Computed values

PBE0-D3(BJ)/SMD//B3LYP-D4 gives the aqueous cleavage of the Si-H bond of SiH3-H by HF (3 further explicit waters, etchant at 1 mol/L, associative path) (remark: this method missed its lab check; the change with temperature is unreliable) a log₁₀(k_TST/s⁻¹) per bond (80 °C, [etchant] = 1 M) of -0.3. LC-ωPBE-D3(BJ)/SMD//B3LYP-D4 gives the aqueous cleavage of the Sn-O bond of Sn(OH)3-OSn(OH)2CH3 (a cluster model of a tin-oxo resist) by acid hydrolysis with H3O⁺ (3 further explicit waters, etchant at 1 mol/L, hydrolysis) (remark: this method missed its lab check; the change with temperature is unreliable; the metal has fewer neighbors than in many solids, so may react far more easily than its film; the metal may hold too few waters; ωB97M-V's barriers on metals are below measured ones; forms with a further bridge, which can be much lower, were left out) a log₁₀(k_TST/s⁻¹) per bond (80 °C, [etchant] = 1 M) of 4.2 and a log₁₀(k_TST/s⁻¹) per bond (160 °C, [etchant] = 1 M) of 5.8. PBE0-D3(BJ)/SMD//B3LYP-D4 gives the aqueous reaction in which NH3 breaks the Ge-Ge bond of the Ge model cluster Ge(GeH3)(OH)2-GeH3 (with 3 extra water molecules treated explicitly, 1 mol L⁻¹ etchant, direct pathway involving no adduct) (remark: this method missed its lab check; the change with temperature is unreliable; ωB97M-V's barriers for Ge and SiGe are far above those from measured etch rates) a log₁₀(k_TST/s⁻¹) per bond (80 °C, [etchant] = 1 M) of -6.8. ωB97M-V/C-PCM//B3LYP-D4 predicts that the scission of the germanium–oxygen bond in Ge(OH)2F-OSiH3 (a molecular model for the oxide of SiGe) by H3PO4 in water (associative attack at 1 molar etchant, with 3 more water molecules included explicitly) (remark: this method missed its lab check; the change with temperature is unreliable) has a log₁₀(k_TST/s⁻¹) per bond (80 °C, [etchant] = 1 M) of 3.4 and a log₁₀(k_TST/s⁻¹) per bond (160 °C, [etchant] = 1 M) of 3.0. LC-ωPBE-D3(BJ)/SMD//B3LYP-D4 gives the scission by HF(aq) with H3PO4(aq) of the Si–N bond in the Si(OH)3-N(SiH3)2 cluster model of SiN_x (extra explicit H2O: 3, etchant: 1 mol/L, preassociated, mechanism: associative) (remark: this method missed its lab check; the change with temperature is unreliable; ωB97M-V's Si-N barriers are far below those from measured etch rates) a log10(k_Eyring/s⁻¹) per bond at 80 °C with 1 mol/L pre-associated etchant of 2.2 and a log10(k_Eyring/s⁻¹) per bond at 160 °C with 1 mol/L pre-associated etchant of 2.0. ωB97M-V/C-PCM//B3LYP-D4 gives the aqueous cleavage of the B-N bond of B(NH2)(OH)-NHB(NH2)2 (a cluster model of boron nitride) by HF with H3O⁺ (extra explicit H2O: 3, etchant: 1 mol/L, preassociated, mechanism: associative) (remark: this method missed its lab check; the change with temperature is unreliable; probably overstates the barrier, as another protonated group would leave first; rough, as its top isn't a saddle) a log10(k_Eyring/s⁻¹) per bond at 80 °C with 1 mol/L pre-associated etchant of 1.7. r²SCAN-D4/SMD//B3LYP-D4 gives the Si-N cleavage reaction in silicon nitride wet etching by aqueous OH⁻ (model cluster Si(NHSiH3)(OH)2-NHSiH3) (associative attack at 1 molar etchant, with 3 more water molecules included explicitly) (remark: this method missed its lab check; the change with temperature is unreliable; ωB97M-V's Si-N barriers are far below those from measured etch rates) a log₁₀(k_TST/s⁻¹) per bond (80 °C, [etchant] = 1 M) of 2.9. r²SCAN-D4/SMD//B3LYP-D4 predicts that the aqueous cleavage of the Si-O bond of SiF3-OSiH3 (a cluster model of SiO2) by water (helped by H3PO4) (3 further explicit waters, etchant at 1 mol/L, associative path) (remark: this method missed its lab check; the change with temperature is unreliable) has a log₁₀(k_TST/s⁻¹) per bond (80 °C, [etchant] = 1 M) of 5.4 and a log₁₀(k_TST/s⁻¹) per bond (160 °C, [etchant] = 1 M) of 4.9. LC-ωPBE-D3(BJ)/SMD//B3LYP-D4 gives H3O⁺-mediated Si–C bond hydrolysis in SiF3–CH3 (low-k SiCOH cluster model) in aqueous solution (associative attack at 1 molar etchant, with 6 more water molecules included explicitly) (remark: this method missed its lab check; the change with temperature is unreliable; probably too high, as the hydronium must stay beside the bond) a log₁₀(k_TST/s⁻¹) per bond (80 °C, [etchant] = 1 M) of -11.7 and a log₁₀(k_TST/s⁻¹) per bond (160 °C, [etchant] = 1 M) of -9.0. PBE0-D3(BJ)/SMD//B3LYP-D4 gives ethylenediamine-promoted aqueous Si-O bond breaking by H2O in the Si(CH3)(OH)2-OSiH3 cluster model of low-k carbon-doped oxide (associative attack at 1 molar etchant, with 3 more water molecules included explicitly) (remark: this method missed its lab check; the change with temperature is unreliable) a log₁₀(k_TST/s⁻¹) per bond (80 °C, [etchant] = 1 M) of 2.2. PBE0-D3(BJ)/SMD//B3LYP-D4 gives the aqueous cleavage of the Si-N bond of Si(NH2)3-NHSiH3 (a cluster model of silicon nitride) by H3PO4 (3 further explicit waters, etchant at 1 mol/L, associative path) (remark: this method missed its lab check; the change with temperature is unreliable; probably overstates the barrier, as another protonated group would leave first; ωB97M-V's Si-N barriers are far below those from measured etch rates) a log₁₀(k_TST/s⁻¹) per bond (80 °C, [etchant] = 1 M) of 6.0 and a log₁₀(k_TST/s⁻¹) per bond (160 °C, [etchant] = 1 M) of 7.1. DLPNO-CCSD(T)/CBS//B3LYP-D4 plus ωB97M-V/SMD solvation gives hydrolysis of the Ge–Si bond in the SiGe cluster model GeH(SiH3)(OH)-SiH3 by H2O in aqueous solution (direct mechanism in pure water, no adduct, 3 extra explicit H2O) (remark: this method missed its lab check; the change with temperature is unreliable; ωB97M-V's barriers for Ge and SiGe are far above those from measured etch rates) a log10 of the pseudo-first-order Eyring rate constant per bond in s⁻¹ at 80 °C in pure water of -15.5 and a log10 of the pseudo-first-order Eyring rate constant per bond in s⁻¹ at 160 °C in pure water of -11.8. LC-ωPBE-D3(BJ)/SMD//B3LYP-D4 predicts that aqueous-phase Si–C scission by HF2⁻ in the Si(OH)3-CH2SiH3 cluster model of SiC or SiCO (associative attack at 1 molar etchant, with 2 more water molecules included explicitly) (remark: this method missed its lab check; the change with temperature is unreliable) has a log₁₀(k_TST/s⁻¹) per bond (80 °C, [etchant] = 1 M) of -13.0. ωB97M-V/C-PCM//B3LYP-D4 predicts that the aqueous cleavage of the Si-Sb bond of SiH2(OH)-SbH2 (a cluster model of antimony-doped silicon) by HF2⁻ (associative attack at 1 molar etchant, with 3 more water molecules included explicitly) (remark: this method missed its lab check; the change with temperature is unreliable; the vibrations don't confirm a saddle) has a log₁₀(k_TST/s⁻¹) per bond (80 °C, [etchant] = 1 M) of 4.4. LC-ωPBE-D3(BJ)/SMD//B3LYP-D4 predicts that the oxidation by CH3COOOH in aqueous solution of the Ge–Si bond in SiGe under native oxide (modeled as a Ge(OSiH3)2(SiH3)-SiH3 cluster) (reactants plus 3 explicit H2O, etchant conc. 1 M, multistep oxidative route) (remark: this method missed its lab check; the change with temperature is unreliable; ωB97M-V's barriers for Ge and SiGe are far above those from measured etch rates) has a log₁₀(k_TST/s⁻¹) per bond (80 °C, [etchant] = 1 M) of -3.2. ωB97M-V/C-PCM//B3LYP-D4 gives HF-induced Si–H bond rupture in Si(OH)3-H in aqueous media (associative attack at 1 molar etchant, with 3 more water molecules included explicitly) (remark: this method missed its lab check; the change with temperature is unreliable) a log₁₀(k_TST/s⁻¹) per bond (80 °C, [etchant] = 1 M) of -0.1. LC-ωPBE-D3(BJ)/SMD//B3LYP-D4 gives the aqueous cleavage of the Si-N bond of Si(OH)3-N(SiH3)2 (a cluster model of silicon nitride) by water (helped by H2PO4⁻) (3 further explicit waters, etchant at 1 mol/L, associative path) (remark: this method missed its lab check; the change with temperature is unreliable; ωB97M-V's Si-N barriers are far below those from measured etch rates) a log₁₀(k_TST/s⁻¹) per bond (80 °C, [etchant] = 1 M) of -0.9 and a log₁₀(k_TST/s⁻¹) per bond (160 °C, [etchant] = 1 M) of -0.3. LC-ωPBE-D3(BJ)/SMD//B3LYP-D4 predicts that the aqueous cleavage of the Si-N bond of Si(NH2)2F-NHSiH3 (a cluster model of silicon nitride) by HF with H3PO4 (3 further explicit waters, etchant at 1 mol/L, its parts already together, associative path) (remark: this method missed its lab check; the change with temperature is unreliable; probably overstates the barrier, as another protonated group would leave first; ωB97M-V's Si-N barriers are far below those from measured etch rates) has a log10(k_Eyring/s⁻¹) per bond at 80 °C with 1 mol/L pre-associated etchant of 6.3 and a log10(k_Eyring/s⁻¹) per bond at 160 °C with 1 mol/L pre-associated etchant of 7.7. DLPNO-CCSD(T)/CBS//B3LYP-D4 plus ωB97M-V/SMD solvation gives aqueous-phase Si–H scission of Si(OH)3-H by the HF2⁻ ion (associative attack at 1 molar etchant, with 3 more water molecules included explicitly) (remark: this method missed its lab check; the change with temperature is unreliable) a log₁₀(k_TST/s⁻¹) per bond (80 °C, [etchant] = 1 M) of 2.3. DLPNO-CCSD(T)/CBS//B3LYP-D4 plus ωB97M-V/SMD solvation gives the aqueous cleavage of the Si-F bond of Si(OSiH3)(OH)2-F (a cluster model of fluorinated SiO2) by acid hydrolysis with H3O⁺ (associative attack at 1 molar etchant, with 3 more water molecules included explicitly) (remark: this method missed its lab check; the change with temperature is unreliable; probably too high, as the hydronium must stay beside the bond) a log₁₀(k_TST/s⁻¹) per bond (80 °C, [etchant] = 1 M) of -5.5 and a log₁₀(k_TST/s⁻¹) per bond (160 °C, [etchant] = 1 M) of -4.1. LC-ωPBE-D3(BJ)/SMD//B3LYP-D4 predicts that the aqueous cleavage of the Sc-O bond of Sc(OH)F(H2O)-OSc(OH)2(H2O) (a cluster model of Sc2O3) by F⁻ (3 further explicit waters, etchant at 1 mol/L, a path on which the metal first binds the new group) (remark: this method missed its lab check; the change with temperature is unreliable; the metal has fewer neighbors than in many solids, so may react far more easily than its film; the metal may hold too few waters; ωB97M-V's barriers on metals are below measured ones; forms with a further bridge, which can be much lower, were left out) has a log₁₀(k_TST/s⁻¹) per bond (80 °C, [etchant] = 1 M) of 5.3. ωB97M-V/C-PCM//B3LYP-D4 predicts that water-induced Si–H scission in SiH3-H under aqueous conditions (direct mechanism in pure water, no adduct, 3 extra explicit H2O) (remark: this method missed its lab check; the change with temperature is unreliable) has a log10 of the pseudo-first-order Eyring rate constant per bond in s⁻¹ at 80 °C in pure water of -8.7 and a log10 of the pseudo-first-order Eyring rate constant per bond in s⁻¹ at 160 °C in pure water of -6.1. LC-ωPBE-D3(BJ)/SMD//B3LYP-D4 gives the aqueous cleavage of the Si-O bond of Si(OSi(OH)3)(OH)2-OSi(OH)3 (a cluster model of SiO2) by acid hydrolysis with H3O⁺ (3 further explicit waters, etchant at 1 mol/L, associative path) (remark: this method missed its lab check; the change with temperature is unreliable; probably too high, as the hydronium must stay beside the bond) a log₁₀(k_TST/s⁻¹) per bond (80 °C, [etchant] = 1 M) of -1.5 and a log₁₀(k_TST/s⁻¹) per bond (160 °C, [etchant] = 1 M) of -0.8. r²SCAN-D4/SMD//B3LYP-D4 gives the aqueous oxidation of the Si-Si bond of SiH2(OH)-SiH2PH2 (a cluster model of phosphorus-doped silicon) by H2O2 (reactants plus 3 explicit H2O, etchant conc. 1 M, multistep oxidative route) (remark: this method missed its lab check; the change with temperature is unreliable) a log₁₀(k_TST/s⁻¹) per bond (80 °C, [etchant] = 1 M) of 1.2. LC-ωPBE-D3(BJ)/SMD//B3LYP-D4 predicts that HF-induced splitting of In(OH)2(H2O)-NHIn(OH)2(H2O) (InN model cluster) at its In–N bond under aqueous conditions (pathway with the entering group first bound to the metal, at 1 M etchant with 3 more explicit waters) (remark: this method missed its lab check; the change with temperature is unreliable; the metal has fewer neighbors than in many solids, so may react far more easily than its film; the metal may hold too few waters; ωB97M-V's barriers on metals are below measured ones; forms with a further bridge, which can be much lower, were left out) has a log₁₀(k_TST/s⁻¹) per bond (80 °C, [etchant] = 1 M) of 0.9. r²SCAN-D4/SMD//B3LYP-D4 gives the aqueous cleavage of the Si-O bond of Si(OSiH3)3-OSiH3 (a cluster model of SiO2) by acid hydrolysis with H3O⁺ (3 further explicit waters, etchant at 1 mol/L, associative path) (remark: this method missed its lab check; the change with temperature is unreliable; the vibrations don't confirm a saddle; probably too high, as the hydronium must stay beside the bond) a log₁₀(k_TST/s⁻¹) per bond (80 °C, [etchant] = 1 M) of -3.6 and a log₁₀(k_TST/s⁻¹) per bond (160 °C, [etchant] = 1 M) of -2.7. ωB97M-V/C-PCM//B3LYP-D4 predicts that the aqueous oxidation of the Ge-Ge bond of GeH(GeH3)(SiH3)-GeH3 (a cluster model of SiGe) by peracetic acid (etchant conc. 1 M, single-step oxidation, 3 added explicit H₂O) (remark: this method missed its lab check; the change with temperature is unreliable; B3LYP-D4 and ωB97M-V disagree, so the saddle may be misplaced; probably too high, as this functional overestimates saddles with a long O-O bond; ωB97M-V's barriers for Ge and SiGe are far above those from measured etch rates) has a log₁₀(k_TST/s⁻¹) per bond (80 °C, [etchant] = 1 M) of -13.2. ωB97M-V/C-PCM//B3LYP-D4 predicts that the aqueous oxidation of the Si-H bond of SiH(SiH3)2-H (a cluster model of silicon) by H2O2 with HCl (3 additional explicit water molecules, 1 M preassociated etchant, single-step oxidation) (remark: this method missed its lab check; the change with temperature is unreliable; probably too high, as this functional overestimates saddles with a long O-O bond) has a log10(k_Eyring/s⁻¹) per bond at 80 °C with 1 mol/L pre-associated etchant of -9.1. ωB97M-V/C-PCM//B3LYP-D4 gives the hydrolysis in liquid water of the Si–O linkage of a Si(OSiH3)(CH3)2-OSiH3 cluster representing a low-dielectric-constant organosilicate (associative reaction in pure water with 3 more waters included explicitly) (remark: this method missed its lab check; the change with temperature is unreliable) a log10 of the pseudo-first-order Eyring rate constant per bond in s⁻¹ at 80 °C in pure water of -9.1 and a log10 of the pseudo-first-order Eyring rate constant per bond in s⁻¹ at 160 °C in pure water of -6.8. ωB97M-V/C-PCM//B3LYP-D4 gives the aqueous cleavage of the Hf-O bond of HfF3-OSi(OH)3 (a cluster model of a silicate of Hf) by F⁻ (3 further explicit waters, etchant at 1 mol/L, a path on which the metal first binds the new group) (remark: this method missed its lab check; the change with temperature is unreliable; rough, as its top isn't a saddle; the metal has fewer neighbors than in many solids, so may react far more easily than its film; the metal may hold too few waters; ωB97M-V's barriers on metals are below measured ones; forms with a further bridge, which can be much lower, were left out) a log₁₀(k_TST/s⁻¹) per bond (80 °C, [etchant] = 1 M) of 0.9. PBE0-D3(BJ)/SMD//B3LYP-D4 predicts that HCl-induced splitting of GeF3-OGe(OH)3 (GeO2 model cluster) at its Ge–O bond under aqueous conditions (extra explicit H2O: 3, etchant: 1 mol/L, preassociated, mechanism: associative) (remark: this method missed its lab check; the change with temperature is unreliable) has a log10(k_Eyring/s⁻¹) per bond at 80 °C with 1 mol/L pre-associated etchant of 9.4. PBE0-D3(BJ)/SMD//B3LYP-D4 gives hydrolytic Si–O bond cleavage in the aluminum silicate cluster Si(OH)3-OAl(OH)2(H2O) with aqueous H3O⁺ as the acid (associative attack at 1 molar etchant, with 3 more water molecules included explicitly) (remark: this method missed its lab check; the change with temperature is unreliable; the metal has fewer neighbors than in many solids, so may react far more easily than its film; the metal may hold too few waters; forms with a further bridge, which can be much lower, were left out) a log₁₀(k_TST/s⁻¹) per bond (80 °C, [etchant] = 1 M) of 0.6 and a log₁₀(k_TST/s⁻¹) per bond (160 °C, [etchant] = 1 M) of 1.9.